{"compound": "GaAlAs2 (P-4m2) with S on 3.12% of the As sites (6.8×10²⁰ cm⁻³)", "system": "ordered alloy, periodic array of neutral dopants, at the undoped r2SCAN lattice, no spin-orbit coupling", "method": "TASK on r2SCAN geometries", "remark": "the same calculation in HSE06 missed its lab check; the sampled k-points may miss some valleys", "ε_F − ε_v [eV]": 2.438, "conduction-electron optical mass m_opt [mₑ]": 0.350, "bare plasma frequency ω_p [eV]": 1.64}
{"compound": "single chromium adatom on a bare MgO(100) surface", "method": "r2SCAN+rVV10", "d_TS(ad–O), shortest, lowest-barrier hop [Å]": 2.79, "transition-state height above the clean surface's topmost atom, for the lowest-barrier hop [Å]": 2.41, "net Bader charge at the saddle point of the lowest-energy hopping path [e]": 0.01, "unsigned Hirshfeld spin moment of the adatom in the transition state for the easiest hop [μ_B]": 5.54}
{"compound": "Hf₀.₅Zr₀.₅O₂ in space group Pca2₁ (No. 29)", "system": "(011) film at -2% biaxial strain, one quasi-random Hf16Zr16O64 cell, uniform polarization reversal with oxygen crossing the cation planes, through Pbcm", "method": "r²SCAN", "remark": "the same calculation in r2SCAN+rVV10 missed its lab check; real films switch at far lower fields", "intrinsic coercive field from the maximum slope of the switching path, forward [MV/cm]": 19.6, "backward intrinsic coercive field (maximum-slope estimate from the switching path) [MV/cm]": 19.1}
{"compound": "amorphous ternary oxide containing indium and zinc in a mole ratio of 1 to 1", "system": "O atom (of those within 4 Å) whose 1s level changes most at an O vacancy (charge 0)", "method": "r2SCAN with a full core hole", "remark": "such values missed their lab check; a learned potential made the glass; some sites may ionize in a larger cell; some sites aren't minima in HSE06; some sites include a lasting rearrangement of the glass", "normalized first moment of the O K-edge XAS (528 to 548 eV, 1 eV broadening, aligned to the measured ZnO peak), averaged across the 3 sites with bonds to 3 In and 1 Zn [eV]": 538.46, "normalized first moment of the O K-edge XAS (528 to 548 eV, 1 eV broadening, aligned to the measured ZnO peak), averaged across the 7 sites with bonds to 1 In and 3 Zn [eV]": 538.51, "E_onset(defect) − E_onset(defect-free) for the O K edge of the same atom, averaged over 25 sites [eV]": -0.21, "O K-edge absorption onset shift relative to the same atom without the defect, minimum over 25 sites [eV]": -0.74, "shift of the O K-edge absorption threshold with respect to the same atom in the absence of the defect, maximum across 25 sites [eV]": 0.33, "spread (1 s.d.) of the X-ray absorption onset shift at the oxygen K edge among 25 sites [eV]": 0.25}
{"compound": "α-cristobalite SiO2(101) with 4.9 single silanols per nm²", "system": "band of the bend of OH bonded to Si (mixed with the Si-O stretch of OH bonded to Si; the higher in wavenumber of 2 such; one mode per cell) at the reacting site before the step O-HfCl3* + MeNH2 → O-HfCl2(NHMe)* + HCl (earlier: HfCl4 binds at O-H and loses Cl as HCl), 1.6 nm² cell", "method": "r2SCAN+rVV10", "remark": "not checked against measurements", "integrated IR absorption intensity per cell, polarised along the surface normal [km/mol]": 52}
{"compound": "a Si dangling bond (backed by two Si and one O) near the interface of HfO2/SiO2 on Si(001) (model 2)", "system": "0.5 Å into the Si from interface 4, the lower (001) face of Si against SiO2, total charge -1, reaction: Si-H → H in one of that atom's back bonds", "method": "HISS", "remark": "one path at one site in one model; a carrier stays in the bands, so the reacting atoms have another charge; the same calculation in HSE06 missed its lab check", "activation barrier in the forward direction [eV]": 2.27, "back-reaction barrier, E_b,rev [eV]": 0.18, "reaction energy (negative = exothermic) [eV]": 2.08}
{"compound": "ordered Hf₀.₅Zr₀.₅O₂", "space_group": "Pc", "system": "silicon–aluminum complex (Si_{Hf}–Al_{Zr}), polar orthorhombic phase, Hf and Zr in alternate (001) planes, charge -1, C1 symmetry, atom: the defect's Si, with 5 O as neighbours", "method": "PBEsol at r2SCAN's lattice", "largest wavenumber from the one-atom partial Hessian (rest of the 96-site supercell frozen, one k-point) [cm⁻¹]": 487}
{"compound": "the gas-phase protolysis RhCl3 + CH3CH(CH3)OH → Rh(CH3CH(CH3)O)Cl2 + HCl", "method": "ωB97X-D3(BJ)", "remark": "a ground state's spin is unsure", "first reactant's reacting Rh–Cl bond length [Å]": 2.16, "BO_Mayer(Rh–Cl) of the reacting bond in reactant 1": 1.09, "Rh partial charge in the first reactant (Hirshfeld scheme) [e]": 0.47}
{"compound": "a C dangling bond (backed by three Si) near the interface of Al2O3 on 4H-SiC(0001)", "system": "0.9 Å into the 4H-SiC from interface 2, the C face, (000-1), of 4H-SiC against Al2O3, total charge 0, reaction: C-H + H′2 → C-H′ + HH′", "method": "r2SCAN+rVV10", "remark": "one path at one site in one model; the same calculation in HSE06 missed its lab check", "activation barrier in the forward direction [eV]": 1.48, "back-reaction barrier, E_b,rev [eV]": 1.48, "reaction energy (negative = exothermic) [eV]": -0.01}
{"compound": "structurally rearranged amorphous Si₃N₄ surface bearing NH₂ and NH groups", "system": "one impact of a neutral 50 eV Ar atom, incident at 55° from the normal, on a line that passes 1.34 Å from H 2.4 Å below the top and 1.36 Å from N 3.0 Å below the top, slab at 0 K", "method": "r2SCAN molecular dynamics", "remark": "one trajectory, not a mean; a learned potential made the glass", "maximum depth d_max of Ar below the topmost host atom (negative above it) [Å]": 1.95, "minimum over time of the distance from the projectile to the nearest H atom [Å]": 1.72, "minimum over time of the distance from the projectile to the nearest N atom [Å]": 1.73, "minimum over time of the distance from the projectile to the nearest Si atom [Å]": 1.62, "highest recoil energy among the slab's silicon atoms [eV]": 3.28, "highest recoil energy among the slab's nitrogen atoms [eV]": 7.53}
{"compound": "Cl on O's site in amorphous In-Zn oxide (In:Zn = 1:3)", "system": "charge +1, as a chloride ion, with Cl bonded to In at 2.50 Å, Zn at 2.67 Å, In at 2.72 Å, Zn at 2.77 Å", "method": "r²SCAN", "remark": "a learned potential made the glass", "largest harmonic vibrational wavenumber with only the defect atoms free to move [cm⁻¹]": 288, "Bader effective charge of that Cl [e]": -0.67}
{"compound": "reaction Rh(MeCp)(chd)* → Rh(cyclo[CH2CHCHCHCHCH])(MeCp)* + H* on Rh(211) precovered with 7.9 O per nm²", "system": "1.78 nm² cell, chd: 1,3-cyclohexadiene", "method": "harmonic transition-state theory on RPBE//rev-vdW-DF2", "remark": "the layer rearranges into a higher form than its reference, and a lower one may exist; an adsorbate's ring lies on the surface, and has nearly left its metal; the surface itself rearranges; may be too fast, as any rise to the separated fragments isn't counted; the reactant is unbound in this method, so this means little", "log10 of the forward rate coefficient in s⁻¹ at 200 °C": -7.2, "log10 of the forward rate coefficient in s⁻¹ at 300 °C": -4.0, "log10 of the forward rate coefficient in s⁻¹ at 400 °C": -1.7}
{"compound": "hydroxylated monoclinic HfO2(-111), with 2.3 terminal OH and 2.3 bridging OH per nm²", "system": "band of the O-H stretch of weakly hydrogen-bonded OH bonded to Hf (2 modes per cell) at the reacting site after the step Mo(CO)6 → Mo(CO)5* + CO, 1.3 nm² cell", "method": "GGA-PBEsol", "remark": "not checked against measurements; the product may have lower forms", "integrated IR absorption intensity per cell, polarised along the surface normal [km/mol]": 15}
{"compound": "clean GaN(101̄0) surface", "system": "F atom (bonded to Mo; F-Mo 1.82 Å; one of 2 alike) of intact adsorbed MoF6, coverage 1.01 per nm²", "method": "PBEsol ΔSCF on r2SCAN+rVV10 geometries", "remark": "not checked against measurements; less sure, as electrons probably drifted into a level that the hole pulls down", "F 1s binding energy minus that of F bonded to Mo in gaseous MoF₆ [eV]": -3.14}
{"compound": "ferroelectric Pca2_1 Hf₀.₅Zr₀.₅O₂(001) film sandwiched between Ti-terminated TiN(111) electrodes under short-circuit conditions", "system": "8 cation planes thick, ordered alloy, rock-salt TiN strained to fit the film, abrupt single-domain model, polarization counted from cubic fluorite, polarized from bottom to top, with one O moved from the film's outermost layer into the electrode at the top interface, one per 79 Å², neutral cell, planes counted from the interface that the polarization points away from", "method": "r2SCAN+rVV10", "remark": "not checked against measurements; an electrode reconstructed; the defect may be spread over several sites; the film became distorted at an interface", "local density of states at the Fermi energy in cation plane 1 [per eV per cation]": 0.23, "local density of states at the Fermi energy in cation plane 2 [per eV per cation]": 0.013, "local density of states at the Fermi energy in cation plane 3 [per eV per cation]": 0.0017, "local density of states at the Fermi energy in cation plane 4 [per eV per cation]": 0.00024, "local density of states at the Fermi energy in cation plane 5 [per eV per cation]": 0.00075, "local density of states at the Fermi energy in cation plane 6 [per eV per cation]": 0.013}
{"compound": "Si0.5Ge0.5(100)-(2×1), with one H on each dimer atom, after adsorbing 13.1 O per nm²", "system": "1.23 nm² cell", "method": "r2SCAN+rVV10", "remark": "a rebuilt layer, which a real surface needn't reach; one random arrangement of the alloy; this method missed its lab check on level shifts", "vacuum potential energy step change from the unmodified surface, relative to the deep-slab potential [eV]": 0.42}
{"compound": "K on Ta's site in amorphous Ta4N", "system": "mean over sites", "method": "PBEsol on r2SCAN geometries", "remark": "not checked against measurements; a learned potential made the glass", "substitution energy relative to bulk K and bulk Ta [eV]": 5.13}
{"compound": "amorphous 2:3:1 indium-gallium-zinc oxide", "system": "Ga atom (bonded to 4 O at 1.83 to 1.90 Å), defect-free, quenched sample 6", "method": "LAK on r2SCAN geometries", "remark": "such values missed their lab check; a learned potential made the glass; the sign means little, as η is near 1", "⁷¹Ga quadrupole coupling C_Q (eQV_zz/h) [MHz]": 15.0}
{"compound": "bilayer of GaSe-type Ga2SeTe (Se-Ga-Ga-Te from the bottom) on ZrSe2 midway between AbC AbbA and AbC BccB stacking", "system": "sites lettered from the bottom, anions in capitals, strained to a common lattice", "method": "rev-vdW-DF2", "remark": "not checked against measurements; rough, as the gap is nearly or fully closed", "change in electrostatic potential from the bottom vacuum to the top vacuum [mV]": 399.4}
{"compound": "cubic diamond (carbon)", "system": "selenium on a lattice site (Se_{C}), net spin 0 μB at charge 0 and 1 μB at charge -1, in a metastable form at charge 0", "method": "HISS", "remark": "this method missed its lab check", "(0/−) acceptor level above the valence band [eV]": 5.84, "(0/−) acceptor level below the conduction band [eV]": 0.18}
{"compound": "ZB indium phosphide", "system": "phosphorus–phosphorus complex (P_{In}–P_{In}), charge +1, spin 1/2, about C1 symmetry, nucleus: P with 3 In at 2.55 to 2.56 Å and 1 P at 2.63 Å, with the most spin", "method": "HSE", "remark": "this charge is never the stable one; the isotropic part lacks core polarization", "isotropic ³¹P hyperfine coupling constant [MHz]": 939, "anisotropic part of the ³¹P hyperfine tensor, (A∥ − a_iso)/2 [MHz]": 91.6}
{"compound": "(0001)-oriented wurtzite AlN between shorted (001)-oriented chromium electrodes", "system": "8 cation planes thick, bcc Cr strained to fit the film, abrupt single-domain model", "method": "LDA on r2SCAN+rVV10 geometries", "remark": "the same calculation in r2SCAN+rVV10 missed its lab check; sensitive to spin; includes any change in the interface's bonding", "change in electron barrier height on polarisation reversal (pointing away from the electrode minus towards it) [eV]": 0.00}
{"compound": "near-interface hydrogen interstitial in a-Al₂O₃/ML-MoS₂", "system": "0.4 Å into the monolayer MoS2 from interface 1, bonded to 1 O at charge +1, bonded to 1 S at charge -1", "method": "HSE06+D3(BJ)", "remark": "one site in one model", "total spin magnetization in charge state -1 [μ_B]": 0.00, "shortest interatomic distance from the H atom to a bonded neighbour, S, charge state -1 [Å]": 1.383, "IAO atomic charge of H for the defect in charge state -1 [e]": 0.05}
{"compound": "(0001)-oriented wurtzite AlN between shorted (111)-oriented platinum electrodes", "system": "8 cation planes thick, fcc Pt strained to fit the film, abrupt single-domain model, with 1/3 N removed for each outermost cation at its top interface, polarized away from the top interface, planes counted from the interface that the polarization points away from", "method": "r2SCAN+rVV10", "remark": "not checked against measurements; an electrode reconstructed", "local density of states at the Fermi energy in cation plane 1 [per eV per cation]": 0.013, "local density of states at the Fermi energy in cation plane 2 [per eV per cation]": 0.00086, "local density of states at the Fermi energy in cation plane 3 [per eV per cation]": 0.00010, "local density of states at the Fermi energy in cation plane 4 [per eV per cation]": 1.9e-05, "local density of states at the Fermi energy in cation plane 5 [per eV per cation]": 5e-05, "local density of states at the Fermi energy in cation plane 6 [per eV per cation]": 0.00028}
{"compound": "Br/Pd(111) with 15.3 Br atoms nm⁻² adsorbed on the originally clean surface", "system": "reaction HBr(g) → Br(surface) + 1/2 H2(g), 0.79 nm² cell", "method": "r2SCAN+rVV10", "remark": "this method missed its lab check; a rebuilt layer, which a real surface needn't reach; its electronic state is in doubt; r2SCAN+rVV10's magnetism here may be an artefact", "mean energy change of the reaction on going from zero to this coverage [eV]": -0.62}
{"compound": "4H-silicon carbide", "system": "vanadium-for-silicon substitution complexed with an arsenic-for-silicon substitution, 4H polytype, charge 0, spin 1, on the hexagonal site of Si and the quasi-cubic site of Si, about Cs symmetry", "method": "HSE", "summed spin population Σρ(As) [electrons]": 0.01, "summed spin population Σρ(C) [electrons]": 0.02, "summed spin population Σρ(Si) [electrons]": 0.10, "summed spin population Σρ(V) [electrons]": 1.87}
{"compound": "gas-phase oxidative addition Ir(EtCp) + GeH4 → IrH(EtCp)(GeH3)", "method": "ωB97M-V//ωB97X-D3(BJ)", "remark": "this method missed its lab check on transition metals' reaction enthalpies; strong spin-orbit coupling is left out", "298 K reaction enthalpy [kJ mol⁻¹]": -304.9, "ΔG_r at 1 bar and 100 °C [kJ mol⁻¹]": -243.6, "ΔG_r at 1 bar and 200 °C [kJ mol⁻¹]": -226.7, "ΔG_r at 1 bar and 300 °C [kJ mol⁻¹]": -209.8, "ΔG_r at 1 bar and 400 °C [kJ mol⁻¹]": -193.0}
{"compound": "reaction Ni(EtCp)2* → Ni(EtCp)* + (EtCp)* on Al/Ni-terminated NiAl(110) precovered with 2.4 (EtCp) per nm²", "system": "1.64 nm² cell", "method": "RPBE//rev-vdW-DF2", "remark": "the layer rearranges into a higher form than its reference, and a lower one may exist; the search may have missed a lower arrangement of the layer; DFT didn't follow the whole path; the saddle is mainly another motion than the bond's breaking; the reactant is unbound in this method, so this means little", "activation barrier relative to the adsorbed reactant [eV]": 3.98}
{"compound": "hexagonal lanthana", "space_group": "P3̄m1", "system": "antimony-for-lanthanum substitution (Sb_{La}), charge -1, spin 1/2, about Cs symmetry, nucleus: La with 7 O at 2.33 to 2.79 Å, 3.93 Å from the atom with the most spin", "method": "r2SCAN on HSE06 geometries", "remark": "this charge is never the stable one", "∫(ρ↑ − ρ↓) dV over the atom's Voronoi cell [electrons]": 0.005}
{"compound": "the reaction RuOF4* → RuF4* + O* on Ru(0001) precovered with 11.8 H per nm²", "system": "1.02 nm² cell", "method": "rev-vdW-DF2", "length of the breaking Ru-O bond in the transition state [Å]": 2.59, "magnitude of the TS imaginary frequency with the slab atoms held fixed [cm⁻¹]": 95, "q_Bader(ads) at the TS [e]": -1.61, "ZPE correction to E_a,fwd [eV]": -0.03}
{"compound": "dititanium nitride", "space_group": "P4₂/mnm", "system": "diffusion of interstitial iridium", "method": "r²SCAN", "remark": "not checked against measurements; a lower, disordered structure isn't counted", "migration barrier E_m (∥ [001]) [eV]": 0.55, "activation energy for migration in three dimensions [eV]": 2.15, "transition-state solution energy of Ir, highest saddle, vs. elemental bulk Ir [eV]": 4.45}
{"compound": "rhombohedral BTO", "system": "interstitial cobalt (Coᵢ)", "method": "G0W0 from r2SCAN + r2SCAN relaxation energies", "remark": "a lower state may be missing; less sure for a partly filled d or f shell; the host's gap is unsure; not converged with the cell's size; not checked against measurements", "(2+/+) double donor level above the valence band [eV]": 2.93}